According to r2SCAN+rVV10, the band of the antisymmetric deformation of CH3 bonded to Si (6 modes per cell) at the reacting site after the step Si-H* + SiMe3(NMe2) → Si-SiMe3* + HNMe2 on Si(100)-(2×1)-H phase with all dimers doubly occupied as H–Si–Si–H (1.2 nm² surface cell) (remark: the product may have lower forms) has a position of the band's lowest-lying mode in the harmonic approximation of 1425 cm⁻¹ and an ω_harm (highest mode of the band) of 1448 cm⁻¹.
At the r2SCAN+rVV10 level, the band of the antisymmetric Si-Cl stretch of Cl bonded to Si (2 modes per cell) at the reacting site after the step O-H* + Si(nPr)Cl3 → O-SiCl3* + C3H8 on (101)-oriented alpha-cristobalite SiO2 with 4.9 Q3 Si-OH surface sites per nm² (1.6 nm² surface cell) (remark: such values missed their lab check in r2SCAN+rVV10; the product may have lower forms) shows a position of the band's lowest-lying mode in the harmonic approximation of 606 cm⁻¹ and an ω_harm (highest mode of the band) of 617 cm⁻¹.